crystal; space group; system; method; computed band gap [eV]; experiment
strontium aluminum niobate; No. 123; -; DFT-r2SCAN; 0.80; -
wurtzite magnesium oxide; No. 186; on the lattice of ZnO; B3LYP; 5.81; unstrained MgO (Fm-3m): band gap 7.7 eV (approximate)